Simulation summary

RbNbN2 (space group #166) by GW (G0W0@PBE) -> calculated band gap E_g 1.34 eV
Re2CoGa (space group #225) by r²SCAN (remark: doubtful) -> Fermi velocity averaged over the Fermi surface 2.904 10⁵ m/s
MnAl2O4 spinel (space group #227), (001) plane strained biaxially by -1.6% by GGA-PBEsol -> volume 9.7 Å^3/atom
Tm2CoGe2 (space group #12) by GGA-PBE -> ΔH_f -0.75 eV/atom